Calculated properties

r2SCAN+rVV10 run on Tl3InO3 (P21/m, No. 11) finished: electron effective mass = 0.28 electron masses
r²SCAN run on Tl3Np2TiS6 (C2/m, No. 12) finished: electron effective mass = 1.00 electron masses